Simulation summary

| compound | system | method | remark | result |
|---|---|---|---|---|
| the gas-phase dissociative ionization e⁻ + SbCl2(NEt2) → SbCl(NEt2) + Cl⁺ + 2 e⁻ | - | ωB97M-V//ωB97X-D3(BJ) | not checked against measurements | thermochemical onset at 0 K 16.46 eV |
| Cl/Si(110) | reaction SiH3(g) + Cl* → SiH3Cl(g) (abstraction by a radical) at a surface Si atom, lateral cell area of 1.25 nm² | RPBE//r2SCAN+rVV10 | r2SCAN+rVV10 missed its lab check on barriers; a barrierless path may exist; includes the strain of a crowded layer | reverse barrier (largest rise from a minimum to a saddle) 1.45 eV |
| bare NiAl(110) | surface Ni atom (bonded to 6 Al and 3 Ni, and to W of the adsorbate; 0.2 Å below the adsorbate-free surface's top heavy atom) beside intact adsorbed WCl6, coverage 1.08 per nm² | r2SCAN ΔSCF on r2SCAN+rVV10 geometries | its lab check passed, but had no case like this; partly dissociated, with a bond stretched by over 18%; may be in another magnetic state; at best metastable, as a reacted form is lower | Ni 2p3/2 binding energy (referenced to the Fermi level, calibrated to one measured line) 852.94 eV; Ni 2p3/2 CLS relative to the substrate component 0.07 eV; initial-state term of ΔE<sub>B</sub>(Ni 2p3/2) relative to the substrate line 0.24 eV; Ni 2p3/2 XPS shift due to final-state effects, measured from the substrate's own peak -0.17 eV |
| m-hafnium(IV) oxide | substitutional zirconium impurity at the hafnium site next to a vacancy on the oxygen sublattice, charge -1, spin 1/2, on the O site with 4 Hf at a mean 2.20 Å, about C1 symmetry, nucleus: Hf with 6 O at 2.05 to 2.25 Å, 3.36 Å from the atom with the most spin | HSE06 | hardly checked against measurements for such a metal; the orbital term is left out, and may be large; the isotropic part lacks core polarization | A<sub>iso</sub>(¹⁷⁷Hf) 39.0 MHz; ¹⁷⁷Hf anisotropic hyperfine parameter b (A∥ = a + 2b) 4.15 MHz |
| surface step AlH<sub>3</sub>(N(CH<sub>3</sub>)<sub>3</sub>)* → AlH<sub>3</sub>* + N(CH<sub>3</sub>)<sub>3</sub>* on the Al/Ru-terminated RuAl(110) surface | - | rev-vdW-DF2 | it probably has a faster way to split | stretched Al-N bond length in the TS geometry (bond breaking) 3.63 Å; rigid-slab imaginary frequency at the first-order saddle point, given as a positive number 98 1/cm; net Bader charge of the adsorbate at the transition state 0.53 e; ZPE correction to the forward barrier -0.09 eV |
| uncovered (0001) face of ruthenium | band of the rock of CH3 bonded to N (mixed with the Ta-N stretch of N bonded to two C, Ru and Ta; the 4th highest in wavenumber of 4 such; one mode per cell) at the reacting site after the step Ta(NMe2)5 → Ta(NMe2)4* + NMe2*, A<sub>cell</sub> = 1.0 nm² | PBEsol | such values missed their lab check in r2SCAN+rVV10; another conformer than in r2SCAN+rVV10; the product may have lower forms | harmonic normal-mode frequency 537 1/cm |
| amorphous InGa<sub>3</sub>Zn<sub>2</sub>O<sub>8</sub> capped with amorphous HfO<sub>2</sub> | In atom (bonded to 6 O at 2.09 to 2.38 Å; 2.3 Å from the defect's centre; 2.8 Å into the amorphous InGa3Zn2O8 from the interface) at interstitial H (charge +1; 0.9 Å into the amorphous InGa3Zn2O8 from the interface) in a stack | r2SCAN ΔSCF on HSE06 geometries | atoms' shifts narrowly missed their lab check; one small model of the interface | In 3d core-electron binding energy shift (ΔCEBE), zeroed at the interior average of the amorphous InGa<sub>3</sub>Zn<sub>2</sub>O<sub>8</sub> film without the defect 0.63 eV |
| C dangling bond (backed by three C, a C on a Si site of the top layer) with added O near the interface of SiO2 on the polar faces of 4H-SiC (model 4) | d = 1.1 Å into 4H-SiC, interface 1: SiO<sub>2</sub>/Si-face 4H-SiC(0001) | HISS | one site in one model; shallow levels aren't counted; a lower structure may be missing; the passivant also bonds to other atoms; the defect moves or rebonds away from this site; its depth differs with its charge | equilibrium defect charge at E<sub>F</sub> − E<sub>V</sub> = 0, referenced to the 4H-SiC valence band 1 e; stable defect charge in the n-type limit (E<sub>F</sub> = E<sub>CBM</sub>) of 4H-SiC -1 e |